At the DFT (PBEsol) level, W<sub>2</sub>Ru<sub>5</sub>Al (Amm2) (remark: without LO-TO splitting) shows a maximum zone-center phonon frequency (no LO-TO splitting) of 353 cm-1. At the rVV10 level, Ca<sub>2</sub>PbBr<sub>6</sub> (C2/m) ((001)-plane biaxial strain: +2.4%, cell clamped out of plane) shows a strain energy of 4.948 meV per atom and an average in-plane stress (tensile positive) of 0.919 GPa.